First-principles data

Cu5Ga4 (P-1, no. 2) by r2SCAN => formation energy -0.02 eV per atom
Pd6Au5Al (Immm) by r2SCAN => formation energy -0.29 eV per atom
CsAuSe2S (C2/c, no. 15) by r2SCAN+rVV10 => formation energy -0.55 eV per atom
BaSrCaWO6 (P-1, no. 2) by r2SCAN => formation energy -3.05 eV per atom
MnTi2Te6 (C2/m) by r2SCAN+rVV10 => formation energy -0.67 eV per atom
PdGaSb (F-43m, no. 216) by r2SCAN => formation energy -0.34 eV per atom
Y2Ni4Ga3Si (P-4m2, no. 115) by r2SCAN => formation energy -0.65 eV per atom
YPu3Te4 (Cmmm, no. 65) by r2SCAN+rVV10 => formation energy -1.49 eV per atom